DFT results

| crystal | space group | case | functional | result |
|---|---|---|---|---|
| Zr6CoAl2 | P-62m | - | PET-OMat-S (machine-learned potential) | cell volume per atom 20 A^3/atom |
| Hg7SeSTe5 | Cm | under biaxial strain of -0.75% in the (001) plane | DFT (LDA) | cell volume per atom 31 A^3/atom |
| ordered WS0.25Se1.75 | P3m1 | [11-20] axis strained uniaxially by -2% | PBE+D3(BJ) | calculated Eg^dir 1.221 eV |
| AlB2-type NbB2 | P6/mmm | - | DFT-PBEsol | cell volume per atom 9 A^3/atom |